Simulation summary

An O atom (bonded to 1 In, 1 Ga and 2 Zn; 2.81 Å from the defect) at interstitial H (charge -1; as H on metal; nearest metals Zn at 1.6 Å, Zn at 1.7 Å, Zn at 2.5 Å, Zn at 2.9 Å and Zn at 3.1 Å) in low-density non-crystalline InGaZnO₄ (mass density 5.53 g/cm³) was studied in DFT (r2SCAN) (remark: not checked against measurements; a learned potential made the glass; usually not the lowest form at this charge; includes a lasting rearrangement of the glass; without the cell's charged background, about 0.2 eV higher per unit of positive charge; with the core hole its sign may differ), where its ΔEB(O 1s, initial state) with respect to the pristine-film O average equals 0.49 eV and its initial-state chemical shift of the O 1s XPS binding energy from the same atom's defect-free value equals -0.14 eV.